Computed values

PBEsol+DMFT run on FeCo4Pt (space group P6/mmm), (10-10) surface, 10.4 Å film finished: maximum long-time d-shell magnetic moment in the paramagnetic phase = 2.408 Bohr magnetons, maximum equal-time d-shell moment = 2.698 Bohr magnetons